## Zn on one Si site 5.1 Å below the Si-terminated C49-TiSi$_2$(021) surface, lattice parameters a < c < b
rev-vdW-DF2 results
remark: the real surface would probably be partly covered by its own adatoms
Zn height above the topmost atoms of the clean surface: -5.11 Å
Zn displacement from the ideal lattice site: 0.03 Å
r(Zn–nearest Si): 2.51 Å
r(Zn–nearest Ti): 2.71 Å
Bader net atomic charge Q(Zn): -0.19 e
max. host atom displacement: 0.09 Å

## Zn in place of one Si atom in the top plane of the Si-terminated ZrSi2(021) surface, axes c < a < b
rev-vdW-DF2 results
remark: metastable, as the impurity lies lower away from the site
Zn height above the topmost atoms of the clean surface: 0.47 Å
Zn displacement from the ideal lattice site: 0.55 Å
r(Zn–nearest Si): 2.67 Å
r(Zn–nearest Zr): 2.86 Å
Bader net atomic charge Q(Zn): -0.21 e
max. host atom displacement: 0.15 Å

## substitutional Zn on the Ta site 3.3 Å below the N-terminated ε-TaN(10$\bar{1}$1) surface
rev-vdW-DF2 results
Zn height above the topmost atoms of the clean surface: -3.21 Å
Zn displacement from the ideal lattice site: 0.14 Å
r(Zn–nearest N): 2.03 Å
r(Zn–nearest Ta): 2.84 Å
Bader net atomic charge Q(Zn): 0.76 e
max. host atom displacement: 0.14 Å

## Zn substituting for one Ni atom at a depth of 4.3 Å in Al-terminated NiAl(100)
rev-vdW-DF2 results
Zn height above the topmost atoms of the clean surface: -4.23 Å
Zn displacement from the ideal lattice site: 0.07 Å
r(Zn–nearest Al): 2.58 Å
r(Zn–nearest Ni): 2.76 Å
Bader net atomic charge Q(Zn): -0.91 e
max. host atom displacement: 0.16 Å